Q: What does r2SCAN+rVV10 give for polar orthorhombic (Pca21) Hf0.5Zr0.5O2 with Tb on 6.25% of the cation sites and compensating vacancies on 1.56% of the O sites (stress-free, one quasi-random Hf15Zr15Tb2O63 cell, uniform polarization reversal through the tetragonal structure) (remark: 4f levels left out)?
A: The transition-state cell volume normalized per cation site is 33.90 Å^3 and the calculated electronic band gap (at the transition state) is 4.15 eV.

Q: What does r2SCAN+rVV10 give for wurtzite AlN with 16.7% Ca and 16.7% Hf on the cation sublattice (uniform switching path through layered-hexagonal, (0001) film, ε_biax = 0%, one quasirandom Al32Ca8Hf8N48 cell)?
A: The transition-state cell volume normalized per cation site is 21.92 Å^3, the transition-state c/a ratio is 1.411 and the calculated electronic band gap (at the transition state) is 1.24 eV.